{"formula": "Sc2(CN2)3 (scandium carbodiimide)", "sg": "R-3c, No. 167", "case": "interstitial Cu atom", "xc": "r2SCAN with HSE06 band edges", "transition level above valence band (+2/+1) [eV]": 1.08, "transition level below conduction band (+2/+1) [eV]": 3.59, "transition level above valence band (+1/-1) [eV]": 3.76, "transition level below conduction band (+1/-1) [eV]": 0.91, "transition level above valence band (-1/-2) [eV]": 4.37, "transition level below conduction band (-1/-2) [eV]": 0.30}
{"formula": "Mg2CdSeS2", "sg": "Cmc21", "case": "Ni on Mg's site", "xc": "r2SCAN+rVV10 with HSE06 band edges", "transition level above valence band (+1/0) [eV]": 0.74, "transition level below conduction band (+1/0) [eV]": 2.70, "transition level above valence band (0/-1) [eV]": 2.80, "transition level below conduction band (0/-1) [eV]": 0.64}
{"formula": "Hg6Si2O7", "sg": "C2/m, No. 12", "case": "interstitial H atom", "xc": "r2SCAN with HSE06 band edges", "remark": "further charges may be stable", "transition level above valence band (+1/0) [eV]": 2.30, "transition level below conduction band (+1/0) [eV]": 0.06}
{"formula": "Si (silicon)", "case": "Se–Se defect pair (Se_Si–Se_Si)", "xc": "r²SCAN", "transition level above valence band (+2/+1) [eV]": 0.41, "transition level above valence band (+1/0) [eV]": 0.66}
{"formula": "Cu2HgO4", "sg": "I41/a, No. 88", "case": "substitutional N impurity at the O site", "xc": "HSE06", "transition level above valence band (+1/0) [eV]": 0.90, "transition level below conduction band (+1/0) [eV]": 0.71, "transition level above valence band (0/-1) [eV]": 1.51, "transition level below conduction band (0/-1) [eV]": 0.09}
{"formula": "HfO2", "sg": "Pca21", "case": "Si on Hf's site next to interstitial O", "xc": "r²SCAN", "remark": "some electrons of Si_Hf–O_i(-4) may be the host's own", "transition level above valence band (-2/-4) [eV]": 4.61}
{"formula": "R-niobium(V) oxide", "case": "Nb self-interstitial", "xc": "HSE06", "transition level above valence band (+5/+4) [eV]": 2.57, "transition level below conduction band (+5/+4) [eV]": 1.24, "transition level above valence band (+4/+3) [eV]": 2.94, "transition level below conduction band (+4/+3) [eV]": 0.87, "transition level above valence band (+3/+1) [eV]": 3.07, "transition level below conduction band (+3/+1) [eV]": 0.75}
{"formula": "α-quartz silicon dioxide", "case": "substitutional Sb impurity at the Si site", "xc": "r2SCAN with HSE06 band edges", "transition level above valence band (+1/0) [eV]": 3.46, "transition level below conduction band (+1/0) [eV]": 4.32, "transition level above valence band (0/-1) [eV]": 4.24, "transition level below conduction band (0/-1) [eV]": 3.54}
{"formula": "Li6Ho(BO3)3", "sg": "P21/c, No. 14", "case": "interstitial H atom", "xc": "r2SCAN with HSE06 band edges", "remark": "4f levels left out", "transition level above valence band (+1/-1) [eV]": 3.59, "transition level below conduction band (+1/-1) [eV]": 3.00}
{"formula": "CuNiSbS3", "sg": "P212121", "case": "N on S's site, site 4a at 0.21 0.13 0.91", "xc": "DD-RSH-CAM", "transition level above valence band (0/-1) [eV]": 0.02, "transition level below conduction band (0/-1) [eV]": 1.75}
{"formula": "BiSbTe3", "sg": "P2/m, No. 10", "case": "Sb self-interstitial", "xc": "r2SCAN+rVV10 with HSE06 band edges", "remark": "further charges may be stable", "transition level above valence band (+3/+1) [eV]": 0.51, "transition level below conduction band (+3/+1) [eV]": 0.13}
{"formula": "CdSiAsP", "sg": "I212121", "case": "O on P's site", "xc": "HSE06", "transition level above valence band (+1/-1) [eV]": 1.44, "transition level below conduction band (+1/-1) [eV]": 0.41}
{"formula": "CdGaON", "sg": "Pca21, No. 29", "case": "substitutional Li impurity at the Cd site", "xc": "DD-RSH-CAM", "transition level above valence band (0/-1) [eV]": 1.44, "transition level below conduction band (0/-1) [eV]": 0.64}
{"formula": "Y3ONS2", "sg": "C2/m, No. 12", "case": "substitutional Eu impurity at the Y site, atomic position 4i: 0.2, 0, 0.67", "xc": "r2SCAN with HSE06 band edges", "transition level above valence band (0/-1) [eV]": 1.94, "transition level below conduction band (0/-1) [eV]": 1.29}
{"formula": "rutile stannic oxide", "case": "substitutional Al impurity at the Sn site", "xc": "HSE06", "transition level above valence band (+1/0) [eV]": 0.57, "transition level below conduction band (+1/0) [eV]": 2.27, "transition level above valence band (0/-1) [eV]": 0.71, "transition level below conduction band (0/-1) [eV]": 2.14}
{"formula": "Na2PtSe2", "sg": "Cmc21", "case": "Br on Se's site, site 4a at 0 0.22 0.5", "xc": "r2SCAN with HSE06 band edges", "transition level above valence band (+1/0) [eV]": 1.02, "transition level below conduction band (+1/0) [eV]": 0.80}
{"formula": "In3GaO6", "sg": "Ia-3, No. 206", "case": "Ga self-interstitial", "xc": "r2SCAN with HSE06 band edges", "remark": "further charges may be stable", "transition level above valence band (+3/+2) [eV]": 2.54, "transition level below conduction band (+3/+2) [eV]": 0.21, "transition level above valence band (+2/+1) [eV]": 2.65, "transition level below conduction band (+2/+1) [eV]": 0.09, "transition level above valence band (+1/0) [eV]": 2.72, "transition level below conduction band (+1/0) [eV]": 0.02}
{"formula": "HfZrO4 (HZO)", "sg": "Pc, No. 7", "case": "Y–Y defect pair (Y_Hf–Y_Hf), compositionally ordered alloy", "xc": "r²SCAN", "remark": "the host may rearrange around Y_Hf–Y_Hf(+1)", "transition level above valence band (+1/0) [eV]": -0.08}
{"formula": "CdMoTeO6 (cadmium telluromolybdate)", "sg": "P-421m, No. 113", "case": "Te antisite on the Mo site", "xc": "HSE06", "transition level above valence band (+2/0) [eV]": 1.15, "transition level below conduction band (+2/0) [eV]": 3.18, "transition level above valence band (0/-2) [eV]": 2.73, "transition level below conduction band (0/-2) [eV]": 1.60}
{"formula": "beta-tin monoselenide", "sg": "Cmcm, No. 63", "case": "vacancy on the Se sublattice", "xc": "r2SCAN+rVV10 with HSE06 band edges", "remark": "further charges may be stable; By its imaginary polar vibration the perfect crystal would distort at 0 K, and these numbers are for the undistorted form", "transition level above valence band (+2/0) [eV]": 0.26, "transition level below conduction band (+2/0) [eV]": 0.22}
{"formula": "Rh2O3(II)-type aluminum oxide", "case": "substitutional Be impurity at the Al site", "xc": "r2SCAN with HSE06 band edges", "remark": "further charges may be stable", "transition level above valence band (0/-1) [eV]": 2.10, "transition level below conduction band (0/-1) [eV]": 5.39}
{"formula": "La6WO12", "sg": "R-3, No. 148", "case": "substitutional Co impurity at the W site", "xc": "HSE06", "remark": "further charges may be stable", "transition level above valence band (-3/-4) [eV]": 2.66, "transition level below conduction band (-3/-4) [eV]": 1.90}
{"formula": "Zn8TeSe7", "sg": "F-43m, No. 216", "case": "Se self-interstitial", "xc": "r2SCAN with HSE06 band edges", "transition level above valence band (+2/+1) [eV]": 0.10, "transition level below conduction band (+2/+1) [eV]": 2.03, "transition level above valence band (+1/0) [eV]": 0.27, "transition level below conduction band (+1/0) [eV]": 1.86}
{"formula": "Zn2GaO2N", "sg": "Cmc21, No. 36", "case": "substitutional Tm impurity at the Zn site", "xc": "HSE06", "remark": "4f levels left out", "transition level above valence band (+1/0) [eV]": 2.61, "transition level below conduction band (+1/0) [eV]": 0.03}